According to r²SCAN, Hf2IrN2 (I4/mmm) has a CIELAB lightness L* of 63, a CIELAB a* of 4, a b* coordinate in CIELAB colour space of 2 and a C* of 5.
At the r²SCAN level, ZrCo5Ga7 (Imm2) shows a logarithmic volume derivative of the magnetic moment of 1.54 and a bulk modulus of elasticity of 141 GPa.
At the r²SCAN level, Li2SrGeS4 (I-42m) shows a m_e* in the ab plane of 0.49 m0 and a m_e* along c of 0.41 m0.
According to r²SCAN+U, Mn8PoO16 (P-1) has a ⟨q_Bader⟩(Mn) of 1.97 e, a ⟨q_Bader⟩(Po) of 1.55 e and a ⟨q_Bader⟩(O) of -1.08 e.
At the r²SCAN+rVV10 level, cubic cesium germanium tribromide shows a B/G of 1.73, a longitudinal wave velocity of 3.34 km s⁻¹, a shear wave velocity of 1.91 km s⁻¹, an average speed of sound of 2.12 km s⁻¹, a Debye temperature (Θ_D) of 197 K and a minimum lattice contribution to the thermal conductivity of 0.39 W m⁻¹ K⁻¹.
According to r²SCAN, YGa2Bi (P4/mmm) has an electric field gradient V_zz at Y of -2.87 ×10²¹ V/m², an EFG asymmetry (Y) of 0.00, an electric field gradient V_zz at Ga of 7.05 ×10²¹ V/m², an EFG asymmetry (Ga) of 0.82, an abs(C_Q) for Ga of 29.2 MHz and a max. NQR freq. (Ga) of 16.1 MHz.
At the r²SCAN + spin-orbit coupling level, RaGeF6 (R-3) shows a spin splitting of the valence band of 0.00 meV, a valence-band spin-splitting strength α_v of 0.00 eV Å, a spin splitting Δ_CB of 0.00 meV and a spin-splitting coefficient α_CB of 0.00 eV Å.
At the r²SCAN+rVV10 level, KI4 (P1) shows an I 5p projected DOS at the Fermi level (states/eV per I atom) of 0.18.
At the r²SCAN+rVV10 shifted to the HSE06 gap level, RbBaMnS4 (P21/m) shows a calculated absorption edge offset above E_g of 0.18 eV, a direct absorption edge (α = 10 μm⁻¹) of 1.66 eV, an optical absorption coefficient for vertical transitions at a wavelength of 589 nm of 16 per μm and a limiting efficiency of a 0.5-micrometre-thick solar cell based on the direct absorption spectrum of 29.3 %.
At the r²SCAN level, RuSbPo (P21/c) shows a Ru–Sb nearest-neighbor distance of 2.68 Å and a Ru–Po nearest-neighbor distance of 2.69 Å.
At the r²SCAN level, MgHfPdPt (F-43m) shows a DOS(E_F) of 0.49 per eV per atom.
According to r²SCAN+rVV10, ordered Cs0.5Rb0.5Se0.5S0.5 (P3m1) has an abs(C_Q) for S of 46.0 MHz and a max. NQR freq. (S) of 23.0 MHz.